compound  space group  case  functional  result  measured
Tl2Te  P-3m1  -  DFT (r2SCAN)  mass per unit volume 8.169 g/cm^3; mean NN distance 3.247 Å; length of lattice vector a 4.830 Å; lattice parameter c 5.395 Å; average distance from the Te site to its 6 nearest neighbors 3.247 Å  -
copper gallium diselenide  P3m1  -  DFT (r2SCAN)  mass per unit volume 5.467 g/cm^3; mean NN distance 2.378 Å; length of lattice vector a 3.965 Å; lattice parameter c 6.498 Å; average distance from the Ga site to its 4 nearest neighbors 2.482 Å  CuGaSe2 (chalcopyrite, I-42d): density 5.56 g/cm³
CuTlSe2  I-42d  -  DFT (PBEsol)  mass per unit volume 7.023 g/cm^3; mean NN distance 2.468 Å; length of lattice vector a 5.847 Å; lattice parameter c 11.78 Å; Tl–neighbour distance averaged over the 4 closest atoms 2.710 Å  density 7.11 g/cm³ (chalcopyrite, L.T.), a = 5.844, c = 11.65 Å (chalcopyrite, L.T., 298 K)
cobalt(II) telluride  P63/mmc  -  DFT (PBEsol)  mass per unit volume 9.272 g/cm^3; mean NN distance 2.576 Å; length of lattice vector a 3.852 Å; lattice parameter c 5.201 Å; average distance from the Co site to its 6 nearest neighbors 2.576 Å  density 8.77 g/cm³ (B8), a = 3.888 Å (NiAs type)
CoNiGeSi  Pmn21  -  DFT (r2SCAN)  mass per unit volume 7.339 g/cm^3; mean NN distance 2.287 Å; length of lattice vector a 3.262 Å; b lattice parameter 5.216 Å; lattice parameter c 5.808 Å; average distance from the Co site to its 10 nearest neighbors 2.507 Å  -
PtNi5  P-6m2  -  DFT (r2SCAN)  mass per unit volume 11.58 g/cm^3; mean NN distance 2.459 Å; length of lattice vector a 2.577 Å; lattice parameter c 12.18 Å; average distance from the Pt site to its 12 nearest neighbors 2.627 Å  -
Cs3At2IBr3Cl3  Cm  -  DFT (r2SCAN)  mass per unit volume 4.520 g/cm^3; mean NN distance 2.926 Å; length of lattice vector a 17.61 Å; b lattice parameter 6.514 Å; lattice parameter c 8.669 Å; β (conventional cell) 107.4 degrees  -
L12-ordered CoPt3  -  biaxial ε∥ = +1.5%, (001) plane  DFT (r2SCAN)  mass per unit volume 18.22 g/cm^3; mean NN distance 2.735 Å; distance from cobalt to the closest atom in its first coordination shell 2.735 Å; longest Co–X distance (X = first-shell neighbor) 2.778 Å; relative change in the (001) interplanar spacing -1.696 %  -
Cd2HfO4  C2/m  -  hybrid DFT (HSE06)  mass per unit volume 7.859 g/cm^3; mean NN distance 2.095 Å; b lattice parameter 3.309 Å; lattice parameter c 5.696 Å; β (conventional cell) 113.1 degrees; average distance from the Hf site to its 6 nearest neighbors 2.107 Å  -
Cd3Se2Te  P3m1  -  DFT (r2SCAN)  mass per unit volume 5.579 g/cm^3; mean NN distance 2.683 Å; length of lattice vector a 4.438 Å; lattice parameter c 10.87 Å; average distance from the Cd site to its 4 nearest neighbors 2.720 Å  -
NaScS2O8  P-3m1  -  DFT (r2SCAN)  mass per unit volume 2.763 g/cm^3; mean NN distance 1.612 Å; length of lattice vector a 5.211 Å; lattice parameter c 6.647 Å; average distance from the Na site to its 12 nearest neighbors 2.804 Å  -
BaPdZnSi  R3m  -  DFT (r2SCAN)  mass per unit volume 5.953 g/cm^3; mean NN distance 2.708 Å; Si–neighbour distance averaged over the 6 closest atoms 2.559 Å  -
Mg5HgS2Te4  P3m1  -  hybrid DFT (HSE06)  mass per unit volume 4.128 g/cm^3; mean NN distance 2.633 Å; length of lattice vector a 4.423 Å; lattice parameter c 21.29 Å; average distance from the Mg site to its 4 nearest neighbors 2.682 Å  -
Ta2Ru6Al3Zn  I4mm  -  DFT (r2SCAN)  mass per unit volume 10.88 g/cm^3; mean NN distance 2.621 Å; length of lattice vector a 4.356 Å; lattice parameter c 17.94 Å; Al–neighbour distance averaged over the 14 closest atoms 2.805 Å; Zn–neighbour distance averaged over the 14 closest atoms 2.803 Å  -
PtAu  P4/nmm  superlattice period 2 + 2  DFT (r2SCAN)  mass per unit volume 19.90 g/cm^3; mean NN distance 2.801 Å; length of lattice vector a 2.828 Å; lattice parameter c 8.183 Å; Au–neighbour distance averaged over the 12 closest atoms 2.877 Å; Pt–neighbour distance averaged over the 12 closest atoms 2.824 Å  -
Ta2Ni3Ir  R-3m  -  DFT (r2SCAN)  mass per unit volume 15.06 g/cm^3; mean NN distance 2.527 Å; length of lattice vector a 4.738 Å; lattice parameter c 12.43 Å; average distance from the Ir site to its 6 nearest neighbors 2.482 Å  -
NaLuPoTe  R3m  superlattice period 1 + 1  DFT (r2SCAN)  mass per unit volume 6.972 g/cm^3; mean NN distance 3.112 Å; length of lattice vector a 4.399 Å; lattice parameter c 22.79 Å; Po–neighbour distance averaged over the 6 closest atoms 3.206 Å; Te–neighbour distance averaged over the 6 closest atoms 3.142 Å  -
Au2MgSiSe2Te2  C2  -  DFT (PBEsol)  mass per unit volume 6.813 g/cm^3; mean NN distance 2.469 Å; length of lattice vector a 13.61 Å; b lattice parameter 4.964 Å; lattice parameter c 6.746 Å; β (conventional cell) 113.2 degrees  -
NiAu7  Fm-3m  -  DFT (r2SCAN)  mass per unit volume 17.85 g/cm^3; mean NN distance 2.870 Å; length of lattice vector a 8.118 Å; average distance from the Au site to its 12 nearest neighbors 2.870 Å  -
Zr5ScRu2Pt4  I4mm  -  DFT (r2SCAN)  mass per unit volume 11.37 g/cm^3; mean NN distance 2.827 Å; length of lattice vector a 4.587 Å; lattice parameter c 20.60 Å; Sc–neighbour distance averaged over the 8 closest atoms 2.817 Å; Zr–neighbour distance averaged over the 8 closest atoms 2.876 Å  -
Pb6Se3S2  C2/m  -  DFT (r2SCAN)  mass per unit volume 7.902 g/cm^3; mean NN distance 2.971 Å; length of lattice vector a 7.213 Å; b lattice parameter 12.83 Å; lattice parameter c 7.441 Å; β (conventional cell) 109.5 degrees  -
Ta3CrMo2Co3Pt3  P-1  -  DFT (PBEsol)  mass per unit volume 15.34 g/cm^3; mean NN distance 2.648 Å; length of lattice vector a 5.358 Å; b lattice parameter 5.422 Å; lattice parameter c 6.619 Å; Mo–neighbour distance averaged over the 12 closest atoms 2.715 Å  -
LuS2  C2/m  -  DFT (r2SCAN)  mass per unit volume 6.125 g/cm^3; mean NN distance 2.473 Å; length of lattice vector a 8.732 Å; b lattice parameter 4.144 Å; lattice parameter c 7.196 Å; β (conventional cell) 95.38 degrees  -
Cd6S2TeSe3  Cm  -  DFT (PBEsol)  mass per unit volume 5.474 g/cm^3; mean NN distance 2.590 Å; length of lattice vector a 22.28 Å; b lattice parameter 4.293 Å; lattice parameter c 7.413 Å; β (conventional cell) 109.3 degrees  -
Ta3WAs4  C2  -  DFT (r2SCAN)  mass per unit volume 12.52 g/cm^3; mean NN distance 2.588 Å; length of lattice vector a 4.847 Å; b lattice parameter 11.59 Å; lattice parameter c 4.846 Å; β (conventional cell) 90.30 degrees  -
La2Ag2SiGa  P3m1  -  DFT (r2SCAN)  mass per unit volume 6.747 g/cm^3; mean NN distance 2.809 Å; length of lattice vector a 4.495 Å; lattice parameter c 8.316 Å; average distance from the Ga site to its 3 nearest neighbors 2.607 Å  -
ordered Sn0.75Si0.25S2  P-4  -  DFT (r2SCAN)  mass per unit volume 3.284 g/cm^3; mean NN distance 2.291 Å; length of lattice vector a 5.775 Å; lattice parameter c 9.711 Å; Si–neighbour distance averaged over the 4 closest atoms 2.131 Å; Sn–neighbour distance averaged over the 4 closest atoms 2.413 Å  -
Mo2Rh3Ni  P-6m2  -  DFT (PBEsol)  mass per unit volume 11.33 g/cm^3; mean NN distance 2.624 Å; length of lattice vector a 2.720 Å; lattice parameter c 12.79 Å; average distance from the Rh site to its 12 nearest neighbors 2.684 Å  -
La2AlCd  P4/mmm  -  DFT (r2SCAN)  mass per unit volume 5.967 g/cm^3; mean NN distance 3.325 Å; length of lattice vector a 3.813 Å; lattice parameter c 7.983 Å; average distance from the Al site to its 8 nearest neighbors 3.294 Å  -
C3Si5Ge8  R3m  -  DFT (r2SCAN)  mass per unit volume 4.405 g/cm^3; mean NN distance 2.176 Å; length of lattice vector a 3.683 Å; lattice parameter c 72.94 Å; average distance from the C site to its 4 nearest neighbors 2.158 Å  -
AuIn2Pd2Sb  R-3m  -  DFT (PBEsol)  mass per unit volume 10.56 g/cm^3; mean NN distance 2.739 Å; length of lattice vector a 4.384 Å; lattice parameter c 21.57 Å; d_avg (Pd site to first-shell neighbours) 2.663 Å  -
In3Al2P4As  R3m  -  DFT (r2SCAN)  mass per unit volume 4.118 g/cm^3; mean NN distance 2.459 Å; length of lattice vector a 4.083 Å; lattice parameter c 50.05 Å; average distance from the In site to its 4 nearest neighbors 2.539 Å  -